Crystal & Space group & System & experimental value & Method & Remark & Result \\
\hline
magnesium indium sulfide & I41/amd & point defect Sb_S, 1 out of 16 & - & PBE+D3(BJ) & doubtful & net magnetic moment of the simulation cell (spin only) 0.222 μ_B; maximum site-projected spin moment 0.100 μ_B \\
TaMoSTe3 & P3m1 & - & - & r²SCAN & doubtful & electronic density of states near the Fermi level (within about 0.4 eV) 0.455 states/eV per atom \\
zinc-blende gallium nitride(1 1 0) surface & - & 9.5-Å-thick slab & - & MS2 & doubtful: it includes the strain energy of another functional's geometry & surface energy per unit area 2.08 J/m² \\
IrNi2Au(1 1 0) surface & Pmmm & 8.7-Å-thick slab & - & GGA-PBE & - & work function φ 5.22 eV \\
Y2ScGaAlN5 & Cm & - & - & LAK & doubtful: it includes the strain energy of another functional's geometry & Y2Sc2AlN5–Y2Ga2AlN5 mixing energy (Cm endmembers as reference) 29.30 meV per atom \\
ZrNbC2(11-20) surface & R-3m & 4.8-Å-thick slab & - & GGA-PBEsol & - & electronic density of states near the Fermi level (within about 0.2 eV) 0.538 states/eV per atom \\
Tl3Al3P3SbAs2 & P31m & - & - & GGA-PBEsol & - & V/N 25.9 Å³ per atom \\
MgZnO2 & Pmn21 & (100) surface, 9.8 Å film & Mg0.5Zn0.5O (alloy): band gap = 4.5 eV (film, metastable solid solution) & HSE06@PBE & - & computed bandgap 3.88 eV \\